Calculated properties

At the transition-state theory with Eckart tunneling on PW6B95-D3(BJ)//ωB97X-D3(BJ) level, the abstraction IrH(CO)4(g) + OH(g) → Ir(CO)4(g) + H2O(g) (remark: not checked against measurements; overstated, as the saddle lies below the reactants; strong spin-orbit coupling is left out) shows a log₁₀[k∞(100 °C)/(cm³ molec⁻¹ s⁻¹)] of -10.9, a log₁₀[k∞(200 °C)/(cm³ molec⁻¹ s⁻¹)] of -11.1, a log₁₀[k∞(300 °C)/(cm³ molec⁻¹ s⁻¹)] of -11.2 and a log₁₀[k∞(400 °C)/(cm³ molec⁻¹ s⁻¹)] of -11.3.
At the HSE06 + transition-state theory with a kT/h prefactor level, a near-interface Ga dangling bond backed by three N, SiO2 on the polar faces of Al0.25Ga0.75N (0.6 Å into the Al0.25Ga0.75N from interface 1, the metal face, (0001), of Al0.25Ga0.75N against SiO2, total charge +1, reaction: Ga-H + H on an anion → bare Ga + H2) (remark: one path at one site in one model; the reactants have a lower arrangement; not checked against measurements) shows a log10 kf (kf in s⁻¹, ZPE-corrected) at 125 °C of 9.5 and a log10 kf (kf in s⁻¹, ZPE-corrected) at 400 °C of 11.1.
At the r2SCAN+rVV10 level, an N atom (bonded to 2 C and Al; one of 2 alike) of intact adsorbed Al(NMe2)3 on amorphous Al2O3 surface at a coverage of 7.2 OH per nm² (coverage 0.90 × 10¹⁴ cm⁻²) (remark: one small patch, and a learned potential made the glass; the surface is metastable, as it has a lower form; at best metastable, as a reacted form is lower; a bond of the surface opens) shows a N–C bond length of 1.44 angstrom, a N–Al bond length of 1.81 angstrom and a vertical position with respect to the top non-H surface atom prior to adsorption of 1.8 angstrom.
At the rev-vdW-DF2 level, N(ads) on the (Al,Ir)-terminated (110) face of IrAl (2.0 N atoms per nm², energetically preferred site) shows a lowest of three vibrational eigenfrequencies with only the N atom free to move of 248 1/cm, a N local vibrational mode (LVM) frequency, middle of three, host frozen of 317 1/cm and a highest of the three vibrational frequencies of N (host atoms fixed) of 749 1/cm.
According to DD-PBE0 on r2SCAN geometries, an La atom dissolved interstitially in amorphous Al2SiO5 (q = +1 e, Fermi level in mid-gap, arithmetic mean over the global-minimum sites of the cells) (remark: not checked against measurements; a learned potential made the glass) has a solution energy relative to a free La atom of -6.09 eV.
According to RPBE, C2H2 adsorbed on the clean TiN(100) surface (associative (non-dissociative) adsorption at 0.86 nm⁻²) (remark: the same calculation in r2SCAN+rVV10 missed its lab check) has an E_slab+ads − E_slab − E_ads,free of -0.14 eV.
At the ωB97M-V//r2SCAN+rVV10 level, the etch step (*Si)2SiF2 + F2(g) → (*Si)SiF3 + *SiF (F2 breaking the Si-Si back bond; once the site has reacted with 1 F2) on Si(111), with one F on each top Si atom (1.15 nm² cell) (remark: not checked against measurements; an adsorbed atom ends beneath the surface; an adsorbed atom starts beneath the surface) shows an energy of reaction at the most stable site found, referenced to the separated reactants of -7.64 eV.
At the PBEsol at r2SCAN's lattice level, interstitial Si in zincblende SiGe [F-43m, No. 216] (an ordered alloy, charge 0, C1 symmetry, local vibrational mode: the 3rd highest of 4, in a phonon gap) (remark: its lab check passed, but had no case like this) shows a harmonic frequency calculated in the 64-atom host supercell with one k-point of 300 1/cm.